We ran r²SCAN+rVV10 on LiHBrCl (space group #8) and found that its hole DOS effective mass is 2.4 mₑ, its 300 K effective density of valence-band states NV is 9.5e+19 cm^-3 and its energy offset between the first and second valence bands is 0.00 eV.